Simulation summary

HSE06 hybrid DFT gives Si_Te (3-fold site) in rhombohedral As₂Te₃ (1/21 substitution) a calculated HOMO-LUMO gap of 0.175 eV.

PBEsol+DMFT gives Ga₄NiCo₂Ir (#166) a calculated energy gap of 0.00 eV.

PET-OMat-S (machine-learned potential) predicts that IrRuMo₄Ta₂ (#47) has a volume of 16.1 Å³ per atom.

HSE12s predicts that the (010) surface of Cs2Cu2SSe (Amm2) (10.7 Å film) has a calculated energy gap of 2.06 eV.

PET-OMat-S (machine-learned potential) gives neutral v_Te (site 2 of 2) in Bi₃SnLa₈Te₄ (#166) (32-site supercell, all Δμ = 0 relative to the elemental phases) a defect formation energy of 4.15 eV.

DFT (PBEsol) gives Si substituting for N in Rb2TeN2 (C2/c) (1 in 12) a net spin magnetic moment per cell of 1 μ_B and a highest spin moment of any atom of 0.174 μ_B.

HISS gives the (11-20) surface of InSnSb (P63mc) (6.4 Å film) (remark: doubtful: it includes the strain energy of another functional's geometry) a γ_surf of 0.27 J/m2.

mBEEF gives the (110) facet of Bi₂MgBa₂ (#36) (thickness t = 19.2 Å) an electron affinity of 2.24 eV.

r2SCAN meta-GGA gives Ni_Pt in PtIr₂ (#139) (1/9 substitution) a cell length a of 2.731 Å, a cell length c of 11.63 Å, a mean dopant-site bond length (CN = 12) of 2.731 Å and a ΔV_atom/V_atom of -0.920 %.

rev-vdW-DF2 gives Ta_Re in double perovskite ReCaBa₂O₆ (#87) (1/4 substitution) an average DOS within approximately ±0.4 eV of the Fermi level of 0.341 states/eV per atom.

GAM predicts that neutral Oᵢ in NbTi₄ZrN₆ (#156) (48-site supercell, all Δμ = 0 relative to the elemental phases) (remark: doubtful: it includes the strain energy of another functional's geometry) has a defect formation energy of 1.97 eV.

r2SCAN meta-GGA gives the (100) surface of RbNaSe (P4/nmm) (12.0 Å film) a calculated direct band gap of 2.250 eV.

SOGGA gives neutral v_Mo (site 1 of 2) in Mo₄NbTaP₆ (#187) (48-site supercell, all Δμ = 0 relative to the elemental phases) (remark: doubtful: it includes the strain energy of another functional's geometry) a defect formation energy of 3.20 eV.

HSE03 predicts that TiNi₄Si₃ (#35) has a calculated energy gap of 0.00 eV.

DFT (PBEsol) gives HgCd₄S₂Te₃ (#8) a ΔEf of -0.38 eV per atom.

MACE-MPA-0 (machine-learned potential) gives Au₆Ni₂PdAgSr₂ (#5) a G_Hill of 33.96 GPa, a VRH-averaged elastic modulus E of 89.84 GPa, a maximum phonon frequency at Γ (simulation cell) of 188.4 cm^-1, a mixing enthalpy with respect to P6̄m2 Sr₂AgPdAu₈ and P6̄m2 Sr₂AgPdNi₈ of -7.293 meV/atom, a Poisson's ratio νH in the Hill approximation of 0.323 and a longitudinal sound velocity vl (polycrystalline) of 3.349 km s⁻¹.

MACE-MPA-0 (machine-learned potential) gives SnRh₆Mg₅ (#65) a B0 of 118 GPa.

r2SCAN meta-GGA predicts that As_Mn in CsCl-type MnNi (1/16 substitution) has a cell length a of 2.920 Å, a mean dopant-site bond length (CN = 8) of 2.513 Å and a ΔV_atom/V_atom of 0.115 %.

HSEsol predicts that a (100) thin film of SnInPd₂Sr (thickness ≈ 9 Å, indices referred to the ordered cell, Ge substituted for the outermost Sn) has an E_vac − EF of 3.72 eV.

r2SCAN+SOC gives Pd₄MgSr₂Sb₃ (#115) an average DOS within approximately ±0.4 eV of the Fermi level of 0.404 states/eV per atom.

DFT-LDA predicts that the (0001) surface of Mg2PtSn (P63/mmc) (8.4 Å film) (remark: doubtful) has an average DOS within approximately ±0.2 eV of the Fermi level of 0.376 states/eV per atom.

HSE06 hybrid DFT predicts that Au_Pt in AlGaPt₂Sr (#119) (1/10 substitution) has an average DOS within approximately ±0.4 eV of the Fermi level of 0.386 states/eV per atom.

r2SCAN meta-GGA gives SrY2S3 (P-3m1) a volume of 22.9 Å³ per atom.

DFT (PBEsol) gives Si substituting for P in AgZnPO4 (I-4) (1 in 5) a substitutional energy of 0.49 eV.